First-principles data

Formula & Symmetry & Case & Method & Result \\
\hline
Nb$_2$Se & P4/nmm, No. 129 & free-standing 2D crystal, 1 ML & DFT (LDA) & density of states within about 0.2 eV of the Fermi energy 0.709 states/eV per atom \\
YCuP & I41md & (110) surface, 6.9 Å film & WC & density of states within about 0.2 eV of the Fermi energy 0.462 states/eV per atom \\
Y$_2$FeC$_2$ (001) surface & C2/m, No. 12 & 5.6 Å slab & DFT (PBEsol) & density of states within about 0.2 eV of the Fermi energy 0.864 states/eV per atom; spin polarization near the Fermi level 2.76 %; largest atomic spin magnetic moment 0.807 μB \\
Y$_3$AsS$_2$ & Immm, No. 71 & - & HSEsol & density of states within about 0.2 eV of the Fermi energy 0.324 states/eV per atom \\